(001) B19 MoRh surface, film 14.3 angstroms in thickness by r2SCAN → density of states within about 0.2 eV of the Fermi level 0.838 states/eV per atom
Li7TaO6 (R3), Se substituting for O (6-fold site), 1 in 24 by HSE12+SOC → computed widest gap near the Fermi level 5.076 eV, computed gap between filled and empty levels 5.076 eV
MgPd7Sb2As2 (C2/m), (100) surface, 8.1 Å film by PBEsol → surface energy 1.0 J/m²
tantalum pentoxide (#59), Pt substituting for Ta, 12.5% Pt substitution by PBEsol (remark: doubtful) → net spin moment of the cell 0.375 μB, largest spin moment on one atom 0.106 μB
Ti3Sb (I4/mcm) by PBEsol → density of states within about 0.4 eV of the Fermi level 1.041 states/eV per atom
Ba3Al2Ge4 (C2/m), (010) surface, 8.7 Å film by HSE06 (remark: doubtful) → electron affinity 2.9 eV
BaLaMnNbO6 (P1) by AM05 (remark: not the ground state) → largest spin moment on one atom 4.362 μB
(11-20) NiSiP2 surface (#156), film 8.6 angstroms in thickness by PBEsol → work function 5.1 eV
LiCu3MnSe4 (P-43m), neutral Li vacancy, 36-atom cell by r2SCAN → mean outward shift of the defect site's first shell of neighbours -0.043 Å, largest shift of a host atom 0.054 Å
ZrTi3C2S2 (#156), neutral S vacancy (next to 6 Ti), supercell size: 32 atoms, reference: pure elements by SCAN+rVV10 (remark: doubtful: it includes the strain energy of another functional's geometry) → formation energy 4.2 eV
rock-salt InSe (Fm-3m), (001) surface, 17.4 Å film by HSE12s (remark: doubtful: it includes the strain energy of another functional's geometry) → surface energy 0.2 J/m²
Au4AgZn2Al (#166), neutral antisite Al on the Ag sublattice, supercell size: 32 atoms, reference: pure elements by r2SCAN → formation energy -0.4 eV